Computed values

a-Ga-Zn-O (cation ratio Ga:Zn = 5:1), O atom (neighbours Ga at 1.75 Å (which has 4 O), Ga at 1.79 Å (5 O)), defect-free, quenched sample 4, 1 eV broadening, energy scale calibrated to ZnO's measured peak by r²SCAN with half a core hole (remark: not checked against measurements; a learned potential made the glass) → peak absorption cross section at the oxygen K edge (1st peak out of 3) 0.78 Mb, O K-edge XANES peak height (absolute cross section, 2nd of 3 peaks) 1.12 Mb, oxygen K-edge X-ray absorption cross section at peak 3 of 3 0.54 Mb
amorphous Ga-Zn oxide (Ga:Zn = 1:1), O atom (neighbours Ga at 1.86 Å (which has 4 O), Ga at 1.89 Å (4 O), Ga at 1.89 Å (4 O)), defect-free, quenched sample 6, 1 eV broadening, energy scale calibrated to ZnO's measured peak by r²SCAN with a full core hole (remark: not checked against measurements; a learned potential made the glass) → peak absorption cross section at the oxygen K edge (1st peak out of 2) 1.19 Mb, O K-edge XANES peak height (absolute cross section, 2nd of 2 peaks) 1.04 Mb
amorphous InGaZnO4 (cooled at 3 K/ps), mean spectrum of 64 random O atoms, defect-free, 1 eV broadening, energy scale calibrated to ZnO's measured peak by r²SCAN with a full core hole (remark: not checked against measurements; a learned potential made the glass) → height of the only peak in the O K-edge absorption cross-section 0.97 Mb
amorphous mixed oxide of indium, gallium and zinc in the atomic proportions 2:1:3, O atom (neighbours Ga at 1.84 Å (which has 4 O), In at 2.08 Å (6 O), In at 2.17 Å (6 O)), defect-free, quenched sample 6, 1 eV broadening, energy scale calibrated to ZnO's measured peak by r²SCAN with half a core hole (remark: not checked against measurements; a learned potential made the glass) → peak absorption cross section at the oxygen K edge (1st peak out of 2) 1.25 Mb, O K-edge XANES peak height (absolute cross section, 2nd of 2 peaks) 1.02 Mb